| Crystal | Space group | Case | Method | Remark | Formation energy [eV] |
|---|---|---|---|---|---|
| Ag3Pd | P6_3/mmc, no. 194 | neutral V(Pd), 24-atom supercell, Pd-rich conditions | DFT-LDA | doubtful: it includes the strain energy of another functional's geometry | 1.43 |
| VTi3HfN5 | Cm, no. 8 | neutral Vac(Ti) (site 2 of 3), 30-atom cell, μ_i = μ_i(pure element) | PET-OMat-S (machine-learned potential) | - | 2.66 |
| In3Pt12Mn | P4/mmm, no. 123 | neutral Mn(In) (site 2 of 2), 32-atom cell, μ_i = μ_i(pure element) | SevenNet-l3i5 (machine-learned potential) | - | 0.21 |
| Hf3Ti2Pt3 | P63/mcm | neutral B interstitial, 32-atom cell, from the pure elements | r²SCAN | - | -0.56 |
| TaNiGe | P-62m | neutral Ni vacancy, 27-atom cell, from the pure elements | MACE-MPA-0 (machine-learned potential) | - | 1.20 |
| Zn2Mg2CsAs3 | P-4m2, no. 115 | neutral As(Mg), 32-atom cell, μ_i = μ_i(pure element) | r2SCAN+D3(BJ) | - | 2.98 |
| Sn2CuAg5 | Fmm2, no. 42 | neutral V(Ag) (site 2 of 5), 32-atom cell, μ_i = μ_i(pure element) | vdW-DF | doubtful: it includes the strain energy of another functional's geometry | 0.12 |
| Hg2K2AsSb | P3m1, no. 156 | neutral As(Sb), 24-atom cell, μ_i = μ_i(pure element) | GGA-PBEsol | - | -0.07 |